Calculations on a surface Ru atom (bonded to 6 Al and 4 Ru, and to N of the adsorbate; 0.2 Å above the adsorbate-free surface's top heavy atom) beside reacted SiMe3(NHSiMe3) (split into C5H16NSi2 (on Ru) and CH3 (on Ru)) on bare RuAl(110) (coverage 1.00 per nm²) with PBEsol ΔSCF on r2SCAN+rVV10 geometries (remark: its lab check passed, but had no case like this; other products may be lower) yield a XPS chemical shift of Ru 3d5/2 from the substrate component of 0.22 eV.